DFT results

Within r²SCAN+rVV10, a Cl atom (bonded to 3 Ru of the surface) of the adsorbed product of the step TaCl5 → TaCl4* + Cl* on clean (0001) surface of ruthenium (coverage 0.99 per nm²) (remark: the product may have lower forms) is found to have a shortest Cl(adsorbate)–Ru(surface) bond length of 2.46 Å, a longest adsorbate–surface Cl–Ru bond of 2.49 Å and a perpendicular height above the outermost heavy atom of the adsorbate-free substrate of 1.9 Å.